PdPb2 (I4/mcm); PBE0; formation energy per atom -0.3 eV per atom